First-principles data

Crystal  Symmetry  Case  Functional  Remark  Result
isolated F⁰–Sc⁰ atom pair  -  lowest state found, E_int/V_nn, with V_nn the nuclear repulsion energy  scalar-relativistic r2SCAN  not checked against measurements  φ(r = 0.125 Å) 0.437; φ(r = 0.15 Å) 0.384; φ(r = 0.2 Å) 0.297; φ(r = 0.25 Å) 0.232; φ(r = 0.3 Å) 0.185; φ(r = 0.35 Å) 0.152
charge-compensated wurtzite Al0.75Sc0.25N with 4.17% of the cation sites and 4.17% of the N sites vacant  -  zero pressure, single Al34Sc12N46 SQS realization, uniform (no nucleation or domain walls) switching through the layered hexagonal structure  r2SCAN+rVV10  not checked against measurements  energy barrier to polarisation reversal, ΔE_b 73.0 meV per formula unit; energy of the switched state relative to the initial state, with the dopant sites unchanged 1.4 meV per formula unit
amorphous SiO2 surface bearing 4.1 OH groups per nm²  -  pyrrole adsorbed, lateral cell area: 1.45 nm²  r2SCAN+rVV10  one patch of a glass that a learned potential made; the reference surface relaxed to a lower form; the slab has a lower form  d_min(H_molecule–O_surface) 1.99 Å; q_Bader of the adsorbed molecule 0.05 e
the reaction TiBr4* → TiBr3* + Br* on Si-terminated TiSi(210) (axes b < c < a)  -  -  RPBE//rev-vdW-DF2  -  forward activation barrier from the adsorbed reactant 0.00 eV; E_TS − E(gas-phase reactant) -0.67 eV
amorphous InGaZnO4 (cooled at 3 K/ps)  -  O atom (bonded to 1 In, 1 Ga and 1 Zn; 2.90 Å from the defect) at an O vacancy holding one H (charge +1; as H on metal; the missing O was bonded to 2 In and 1 Zn; nearest metals Zn at 1.8 Å, In at 2.1 Å, In at 2.1 Å, Ga at 3.3 Å and Zn at 3.5 Å)  HSE06 on r2SCAN geometries  such values missed their lab check; a learned potential made the glass  nuclear quadrupole coupling constant C_Q of ¹⁷O 5.93 MHz
monoclinic ZrO2  P21/c  Cl on O's site next to a vacancy of O, in its lowest form at each charge  HSE  not checked against measurements  defect relaxation volume in charge state +1 at E_F = E_VBM 9.3 Å^3; charge-state +1 relaxation volume, Fermi level pinned to the conduction band edge 8.8 Å^3; sensitivity of the defect formation energy to biaxial tensile strain in the (001) plane, charge state +1, electron chemical potential at the VBM -37 meV/%; slope of defect formation energy vs. tensile strain, uniaxial stress along [100], charge +1, Fermi level at the valence band edge -59 meV/%
hydroxylated monoclinic HfO2(-111), with 2.3 terminal OH and 2.3 bridging OH per nm²  -  band of the Si-N stretch of N bonded to two C, Hf and Si (mixed with the skeletal bend at N bonded to two C, Hf and Si; symmetric Si-C stretch of CH3 bonded to Si; one mode per cell) at the reacting site after the step O-H* + SiMe2(NMe2)2 → O-SiMe2(NMe2)* + HNMe2, 1.3 nm² cell  rev-vdW-DF2  such values missed their lab check in r2SCAN+rVV10; the product may have lower forms  wave number (harmonic) 583 1/cm
gas-phase dissociation SiMeBr3 → SiBr3 + CH3  -  -  r2SCAN-D4//ωB97X-D3(BJ)  not checked against measurements  bond dissociation energy at 0 K 3.50 eV
bare Cu(111)  -  C atom (bonded to 2 H, C and Si) of intact adsorbed Si(nPr)(OMe)3, coverage 0.67 per nm²  PBEsol ΔSCF on r2SCAN+rVV10 geometries  its lab check passed, but had no case like this; the hole is probably overscreened in this small cell  C 1s core-level binding energy relative to E_F (calibrated against one experimental peak) 284.94 eV
Zn in place of one Mo atom 0.7 Å below the Mo(111) surface  -  -  rev-vdW-DF2  this method missed its lab check on pure metals  Zn_Mo defect formation energy with chemical potentials from solid Zn and solid Mo -0.09 eV; energy of segregation from the corresponding site 5.2 Å deep to this site (negative if favorable) -1.02 eV
wurtzite Al0.67Sc0.33N with 2.08% Be on the cation sublattice and 2.08% O on the anion sublattice  -  zero stress, one Al31Sc16BeN47O special quasirandom structure (SQS)  r²SCAN  -  open-circuit LA velocity along c, v_L^D 8.82 km/s
the gas-phase dissociation AlH(NMe2) → AlH + NMe2  -  -  CCSD(T)//ωB97X-D3(BJ)  not checked against measurements  bond dissociation energy at 0 K 2.51 eV
unsupported (100) slab of rutile TiO2 (space group P42/mnm) containing 6 cation layers  -  2×2 cell, with 1 × (O replaced by 2 F) on each face per 54 Å² cell  r2SCAN+rVV10  not checked against measurements  mean nearest-neighbor cation–anion distance in cation layer 1 from the face with higher E_vac 1.874 Å; mean nearest-neighbor cation–anion distance in cation layer 2 from the face with higher E_vac 1.938 Å; mean nearest-neighbor cation–anion distance in cation layer 3 from the face with higher E_vac 1.950 Å; mean nearest-neighbor cation–anion distance in cation layer 4 from the face with higher E_vac 1.950 Å; mean nearest-neighbor cation–anion distance in cation layer 5 from the face with higher E_vac 1.938 Å; mean nearest-neighbor cation–anion distance in cation layer 6 from the face with higher E_vac 1.873 Å
substitutional V on the W site in freestanding monolayer 2H-WS2  -  -  HSE  such sites, shapes and spins missed their lab check  net spin polarization N_↑ − N_↓ in the +1 charge state 2 Bohr magnetons; d(V–S) to the nearest neighbour at q = +1 2.36 Å; q_Bader(V), charge state +1 1.45 e; net spin polarization N_↑ − N_↓ in the 0 charge state 1 Bohr magnetons; d(V–S) to the nearest neighbour at q = 0 2.36 Å; q_Bader(V), charge state 0 1.45 e
elementary step TiI3* + * → TiI2* + I* on C54-TiSi2(111) with Si termination  -  -  rev-vdW-DF2  -  breaking Ti-I bond distance at the TS 3.91 Å; magnitude of the TS imaginary frequency with the slab atoms held fixed 9 1/cm; net charge on the adsorbate at the saddle point (Bader partitioning) -0.08 e; zero-point vibrational energy correction to the forward reaction barrier 0.00 eV
m-phase HfO2 (P21/c) with a tin content of 3.12% of all cations  -  zero stress, one Hf31SnO64 special quasirandom structure (SQS)  r2SCAN+rVV10  not checked against measurements  smallest pseudocubic lattice constant 5.091 Å; median of the three pseudocubic lattice parameters 5.180 Å; longest cell edge in the pseudocubic setting 5.264 Å
Ti atom inserted into amorphous TiN  -  inserted into the largest voids, then relaxed, average over sites  RPBE on r2SCAN geometries  the same calculation in r2SCAN missed its lab check; a learned potential made the glass; single hops understate the barrier to diffusion  single-hop diffusion barrier, easiest hop 1.74 eV; formation energy of the saddle-point configuration of the lowest-barrier hop, with μ_Ti = E(bulk Ti) 0.98 eV
gaseous BCl2(OiPr)  -  name: dichloro(isopropoxy)borane  binary-encounter-Bethe (BEB) theory on Hartree-Fock orbitals with an ωB97M-V threshold  not checked against measurements  electron-impact ionization rate constant (Maxwellian EEDF, T_e = 2 eV) 1.7e-16 m³/s; electron-impact ionization rate constant (Maxwellian EEDF, T_e = 3 eV) 1.9e-15 m³/s; electron-impact ionization rate constant (Maxwellian EEDF, T_e = 5 eV) 1.6e-14 m³/s; electron-impact ionization rate constant (Maxwellian EEDF, T_e = 10 eV) 9.7e-14 m³/s
dissociation of adsorbed SiBr3N(CH3)2 into adsorbed N(CH3)2 and SiBr3 on the Si-terminated (112) surface of tetragonal WSi2  -  -  harmonic transition-state theory on RPBE//rev-vdW-DF2  the saddle is mainly another motion than the bond's breaking; further bonds break past the saddle  log10 of the reverse rate constant in s⁻¹ at 300 °C, per site at unit coverages -8.9; log10 of the fraction of gas-phase collisions with the surface that lead to reaction at 300 °C -17.0
rutile-phase TiO2 containing 2 La in place of Ti and 2 Cl in place of O per 8 formula units  -  space group P1, lowest-energy configuration sampled, fully relaxed at zero pressure, a ≤ b in the parent rutile frame  DFT-LDA  the same calculation in r2SCAN+rVV10 missed its lab check; the rutile cell is probably only metastable; the rutile cell is partly reconstructed; undoped rutile TiO2 comes out much too soft  wavenumber of the soft transverse optical phonon polarised along a 161 1/cm; soft-mode frequency along the b axis 161 1/cm; polar soft-mode frequency ω_SM along c 209 1/cm; Δε_soft/ε_ion along a 0.12; soft-mode fraction of the ionic dielectric constant along b 0.14; relative contribution of the soft mode to the lattice dielectric constant along c 0.20
β-Si3N4(0001) with 6.0 F and 6.0 NH per nm²  -  O atom (in C4H12HfO4; bonded to C and Hf; accepting an H bond from N) of reacted Hf(OMe)4 (turned into C4H12FHfO4 (with F from the slab, on Si)), adsorption density 0.67 nm⁻²  PBEsol ΔSCF on r2SCAN+rVV10 geometries  its lab check passed, but had no case like this; other products may be lower  O 1s binding energy (referenced to the vacuum level of the adsorbate-free surface, calibrated to one measured line) 536.65 eV
Ru  Fm-3m, #225  substitutional Pd on the Ru site at the (111) intrinsic stacking fault  RPBE on rescaled r2SCAN geometries (VASP)  not checked against measurements  ΔE_seg (site adjacent to the fault plane, nearest position, negative = segregation favored) 0.412 eV; ΔE_seg (most favorable site near the fault, negative = segregation favored) -0.047 eV
HfCl4 + SiH(CH3)3 → HfHCl3 + SiCl(CH3)3 (gas-phase ligand exchange)  -  -  PBE0-D3(BJ)//ωB97X-D3(BJ)  not checked against measurements; the saddle lies below the separated products  activation enthalpy at 298 K relative to the separated reactants on the singlet surface 84.2 kJ/mol
MoSi2  I4/mmm, #139  -  r²SCAN  not checked against measurements  bulk ballistic conductance per unit area along [001] at 300 K 0.120 ×10¹⁵ S/m²